| Compound | Symmetry | Method | Tuned percentage of short-range HF exchange [%] | Spread Ω of the Wannier function used in the optimal tuning [Å²] |
|---|---|---|---|---|
| yttrium hafnate pyrochlore | - | an optimally tuned hybrid (PBE-based) | 27.6 | 1.13 |
| TlCuMg17Cd5S24 | P1 | an optimally tuned hybrid (PBE-based) | 24.0 | 4.92 |
| Mg7Ge9O24 | P2 | an optimally tuned hybrid (PBE-based) | 30.5 | 6.59 |
| brownmillerite barium indium oxide | - | an optimally tuned hybrid (PBE-based) | 22.9 | 1.53 |
| baryte (barium sulphate) | - | an optimally tuned hybrid (PBE-based) | 40.2 | 3.13 |
| HfAuAl | F-43m | an optimally tuned hybrid (PBE-based) | 9.9 | 7.73 |
| Ca3BiI3 | P21/m | an optimally tuned hybrid (PBE-based) | 35.2 | 6.18 |
| NaCdP | Pnma | an optimally tuned hybrid (PBE-based) | 19.5 | 3.88 |
| Tl4Ti3S14 | C2/c | an optimally tuned hybrid (PBE-based) | 22.2 | 2.80 |
| SrZn2As2 | P-3m1 | an optimally tuned hybrid (PBE-based) | 24.9 | 3.91 |
| AgAu2Sc6Ga3O15 | Cm | an optimally tuned hybrid (PBE-based) | 31.5 | 1.28 |
| BiScSnO6 | P4_2nm | an optimally tuned hybrid (PBE-based) | 22.5 | 0.94 |
| WAs2S2 | Pc | an optimally tuned hybrid (PBE-based) | 24.7 | 3.67 |
| rutile stannic oxide | P4_2/mnm | an optimally tuned hybrid (PBE-based) | 25.3 | 0.88 |
| Na2BiSbSe4 | P2/m | an optimally tuned hybrid (PBE-based) | 23.7 | 3.74 |
| RbCu2PaS4 | Ama2 | an optimally tuned hybrid (PBE-based) | 28.6 | 2.22 |
| Mg3ZnIn8S16 | Pm | an optimally tuned hybrid (PBE-based) | 30.5 | 1.96 |
| K2ZrO2(O2) | P-1 | an optimally tuned hybrid (PBE-based) | 36.9 | 1.55 |